{"compound": "1T-tin diselenide", "space_group": "P3̄m1, #164", "method": "PBE+D3", "remark": "without LO-TO splitting", "highest optical phonon frequency at Γ [cm⁻¹]": 240}
{"compound": "NaLiNb₂Se₆", "space_group": "R3, #146", "method": "MACE-MPA-0+D3(BJ) (machine-learned potential)", "remark": "without LO-TO splitting", "highest optical phonon frequency at Γ [cm⁻¹]": 285}
{"compound": "AlLuO₃", "space_group": "P3m1, #156", "method": "PBEsol", "remark": "without LO-TO splitting", "highest optical phonon frequency at Γ [cm⁻¹]": 747}
{"compound": "CsKGe₂Br₆", "space_group": "Pm, #6", "method": "PET-OMAD-S (machine-learned potential)", "remark": "without LO-TO splitting", "highest optical phonon frequency at Γ [cm⁻¹]": 215}